First-principles data

alpha-KrF2 | r²SCAN+D3(BJ) (remark: doubtful) | hole mass (harmonic mean over directions): 3.149 m_e
intermetallic HfRh5 (Cmmm, No. 65), +1% biaxial strain in the (001) plane, other dimensions held | DFT (PBEsol) | density of states within about 0.2 eV of the Fermi level: 1.180 states/eV per atom | energy relative to the unstrained cell: 5.137 meV/atom | mean in-plane stress, positive in tension: 5.460 GPa
NaGeBi (P6_3mc, No. 186) | r2SCAN meta-GGA | density of states within about 0.2 eV of the Fermi level: 0.055 states/eV per atom
TiPt2 (I41/amd) | OFR2 (remark: doubtful: it includes the strain energy of another functional's geometry) | formation energy: -0.89 eV per atom